{"formula": "the aqueous cleavage of the Ga-P bond of Ga(OH)2(H2O)-PH2 (a cluster model of GaP) by OH⁻", "case": "1 further explicit water, etchant at 1 mol/L, an alternative to the lowest path found, hydrolysis", "xc": "r2SCAN-D4/SMD//B3LYP-D4", "remark": "this method missed its lab check; the metal has fewer neighbors than in many solids, so may react far more easily than its film; the metal may hold too few waters; with so few waters the separated reactants lie too high, so the etchant seems too reactive; ωB97M-V's barriers on metals are below measured ones", "largest free energy barrier at 25 °C measured from the reactants or any preceding minimum [kJ mol⁻¹]": 102.3}